* InGaO3 (R3c): r2SCAN effective hole mass mh* along the direction of largest mass 2.49 m_e, VB1–VB2 splitting at the VBM 0.22 eV, smallest vertical energy difference between the electron band and the next band near the CB edge 3.36 eV, smallest energy separation to the next band among states near the valence band maximum 0.00 eV
* NbSe₂Cl₂ (C2/m, no. 12): r²SCAN+rVV10 effective hole mass mh* along the direction of largest mass 6.52 m_e, VB1–VB2 splitting at the VBM 1.11 eV, minimum CB to CB+1 separation ΔE_min around the CBM 0.87 eV, smallest energy separation to the next band among states near the valence band maximum 0.89 eV, average in-plane me* 0.70 m_e
* Ba2MgTeO6 (Fm-3m): r2SCAN effective hole mass mh* along the direction of largest mass 2.12 m_e, VB1–VB2 splitting at the VBM 0.00 eV, minimum CB to CB+1 separation ΔE_min around the CBM 2.77 eV, smallest energy separation to the next band among states near the valence band maximum 0.00 eV
* In2GaAlO6 (P-6m2): r2SCAN effective hole mass mh* along the direction of largest mass 4.17 m_e, VB1–VB2 splitting at the VBM 0.44 eV, minimum CB to CB+1 separation ΔE_min around the CBM 1.81 eV, smallest energy separation to the next band among states near the valence band maximum 0.25 eV, magnitude of the exchange splitting of the conduction band edge 0.00 eV, absolute VBM offset between spin channels 0.00 eV
* Li₂CdGeO₄ (I4̄2m, no. 121): r2SCAN effective hole mass mh* along the direction of largest mass 6.09 m_e, VB1–VB2 splitting at the VBM 0.71 eV, minimum CB to CB+1 separation ΔE_min around the CBM 3.84 eV, smallest energy separation to the next band among states near the valence band maximum 0.47 eV
* BiRhS (Pca2₁, no. 29): r²SCAN+D4 effective hole mass mh* along the direction of largest mass 0.76 m_e, VB1–VB2 splitting at the VBM 0.55 eV, hole Fermi surface complexity factor 4.5
* scacchite (MnCl₂): r²SCAN+rVV10 effective hole mass mh* along the direction of largest mass 3.58 m_e, VB1–VB2 splitting at the VBM 0.00 eV, minimum CB to CB+1 separation ΔE_min around the CBM 0.00 eV, smallest energy separation to the next band among states near the valence band maximum 0.00 eV
* InSeBr (R3m, no. 160): a calculation of effective masses (r²SCAN on HSE06's structure, without spin-orbit coupling) (remark: or more) effective hole mass mh* along the direction of largest mass 50 m_e
* vacancy-ordered double perovskite Rb₂HfBr₆: r²SCAN+rVV10 effective hole mass mh* along the direction of largest mass 1.48 m_e, VB1–VB2 splitting at the VBM 0.00 eV, minimum CB to CB+1 separation ΔE_min around the CBM 0.00 eV, smallest energy separation to the next band among states near the valence band maximum 0.00 eV, average effective mass of the heavier carrier 1.64 m_e, heavier-to-lighter carrier mean effective mass ratio 1.11
* BaTeO₃ (P2₁/m, no. 11): r2SCAN effective hole mass mh* along the direction of largest mass 10.51 m_e, VB1–VB2 splitting at the VBM 0.05 eV, minimum CB to CB+1 separation ΔE_min around the CBM 1.00 eV, smallest energy separation to the next band among states near the valence band maximum 0.00 eV, magnitude of the exchange splitting of the conduction band edge 0.00 eV, absolute VBM offset between spin channels 0.00 eV
* Pb₂OIF (Cmme, no. 67): r2SCAN effective hole mass mh* along the direction of largest mass 2.354 m_e, VB1–VB2 splitting at the VBM 0.41 eV, average effective mass of the heavier carrier 1.52 m_e, heavier-to-lighter carrier mean effective mass ratio 4.64
* AgCd₂InSe₄ (Pmn2₁, no. 31): r²SCAN+rVV10 effective hole mass mh* along the direction of largest mass 1.56 m_e, VB1–VB2 splitting at the VBM 0.04 eV, minimum CB to CB+1 separation ΔE_min around the CBM 1.34 eV, smallest energy separation to the next band among states near the valence band maximum 0.00 eV, magnitude of the exchange splitting of the conduction band edge 0.00 eV, absolute VBM offset between spin channels 0.00 eV
* NaGe2HO (P-3m1): r²SCAN+rVV10 effective hole mass mh* along the direction of largest mass 29.01 m_e, VB1–VB2 splitting at the VBM 0.00 eV, minimum CB to CB+1 separation ΔE_min around the CBM 0.05 eV, smallest energy separation to the next band among states near the valence band maximum 0.00 eV, average in-plane me* 0.07 m_e
* brucite-type Zn(OH)₂: r²SCAN+rVV10 effective hole mass mh* along the direction of largest mass 2.43 m_e, VB1–VB2 splitting at the VBM 2.36 eV, minimum CB to CB+1 separation ΔE_min around the CBM 4.10 eV, smallest energy separation to the next band among states near the valence band maximum 0.00 eV, average in-plane hole effective mass 1.09 m_e
* Tl2CuTaSe4 (Fddd): PBE effective hole mass mh* along the direction of largest mass 3.64 m_e, density of states effective mass of holes mdh 2.15 m_e, VB1–VB2 splitting at the VBM 0.52 eV, smallest energy separation to the next band among states near the valence band maximum 0.26 eV
* ordered Mg₀.₅Hg₀.₅Se (P4̄m2, no. 115): r²SCAN+rVV10 effective hole mass mh* along the direction of largest mass 1.07 m_e, VB1–VB2 splitting at the VBM 0.00 eV, minimum CB to CB+1 separation ΔE_min around the CBM 2.62 eV, smallest energy separation to the next band among states near the valence band maximum 0.00 eV
* CsCuO (Cmcm, no. 63): r2SCAN effective hole mass mh* along the direction of largest mass 11.796 m_e, VB1–VB2 splitting at the VBM 0.13 eV
* Se₅S (P2/c, no. 13): r2SCAN effective hole mass mh* along the direction of largest mass 1.90 m_e, VB1–VB2 splitting at the VBM 0.29 eV, minimum CB to CB+1 separation ΔE_min around the CBM 0.07 eV, smallest energy separation to the next band among states near the valence band maximum 0.16 eV, average in-plane electron effective mass (r2SCAN) 0.30 m_e
* calcite-type InBO₃: r2SCAN effective hole mass mh* along the direction of largest mass 4.03 m_e, VB1–VB2 splitting at the VBM 0.57 eV, smallest vertical energy difference between the electron band and the next band near the CB edge 3.39 eV, smallest energy separation to the next band among states near the valence band maximum 0.19 eV
* CsBi₂CuS₄ (Cmc2₁, no. 36): r²SCAN+rVV10 effective hole mass mh* along the direction of largest mass 7.50 m_e, VB1–VB2 splitting at the VBM 0.00 eV, minimum CB to CB+1 separation ΔE_min around the CBM 0.00 eV, smallest energy separation to the next band among states near the valence band maximum 0.00 eV, average effective mass of the heavier carrier 1.67 m_e
* RaAg2GeSe4 (I222): r²SCAN+rVV10 effective hole mass mh* along the direction of largest mass 0.58 m_e, VB1–VB2 splitting at the VBM 1.59 eV, minimum CB to CB+1 separation ΔE_min around the CBM 1.75 eV, smallest energy separation to the next band among states near the valence band maximum 1.49 eV, maximum electron or hole effective mass over all directions 0.58 m_e
* CaHI (P4/nmm, no. 129): r²SCAN+rVV10 effective hole mass mh* along the direction of largest mass 2.23 m_e, density of states effective mass of holes mdh 1.11 m_e, VB1–VB2 splitting at the VBM 0.45 eV, smallest energy separation to the next band among states near the valence band maximum 0.33 eV
* SrMg₂N₂ (P3̄m1, no. 164): r²SCAN+rVV10 effective hole mass mh* along the direction of largest mass 1.27 m_e, VB1–VB2 splitting at the VBM 0.02 eV, minimum CB to CB+1 separation ΔE_min around the CBM 2.13 eV, smallest energy separation to the next band among states near the valence band maximum 0.00 eV, electron DOS effective mass m*_DOS (limited) 1.04 m_e
* α-RuP₄ (P2₁/c, no. 14): r2SCAN effective hole mass mh* along the direction of largest mass 0.87 m_e, VB1–VB2 splitting at the VBM 0.08 eV, minimum CB to CB+1 separation ΔE_min around the CBM 0.35 eV, smallest energy separation to the next band among states near the valence band maximum 0.00 eV, average effective mass of the heavier carrier 0.76 m_e